Simulation summary

When the H1 Ta1 V1(010) surface (space group Fdd2) (slab thickness = 6.8 Å) is calculated with LDA, the density of states within about 0.2 eV of the Fermi level is 0.789 states/eV per atom.

We ran rSCAN on fcc Cd and found that its density of states within about 0.4 eV of the Fermi level is 0.362 states/eV per atom, its elastic constant C11 is 74.65 GPa, its elastic constant C12 is 40.68 GPa and its elastic constant C44 is -5.39 GPa.

When the (100) surface of BaBiO2Cl (space group Cmcm) (11.6 Å film) is calculated with LDA, the electron affinity is 4.43 eV.

We ran r2SCAN on Al substituting for Si in MoSiAs (space group P4/nmm) (1 in 8) and found that its density of states within about 0.4 eV of the Fermi level is 0.487 states/eV per atom.

Measurements on Ga2O3 (C2/m) find a formation enthalpy of -1089.1 kJ/mol (β, monoclinic). When monoclinic Ga₂O₃ is calculated with r2SCAN, the formation energy is -2.11 eV per atom.

When the thortveitite-type Sc₂Si₂O₇(110) surface (slab thickness = 15.2 Å) is calculated with PBEsol, the surface energy is 0.97 J/m².

When iron at the chromium position (Fe_Cr) in rutile-type CrO₂ (with 25% iron) is calculated with PBEsol, the density of states within about 0.4 eV of the Fermi level is 0.589 states/eV per atom, the spin polarisation near the Fermi level is 3.71 %, the net spin moment of the cell is 6.459 μB and the largest spin moment on one atom is 1.888 μB.

Experimentally, Al (α-Al, fcc, Fm-3m) has a work function of 4.28 eV. We ran r2SCAN+D4 on the Al(101̄1) surface (space group R3̄m) (slab thickness = 5.8 Å) and found that its work function is 4.27 eV.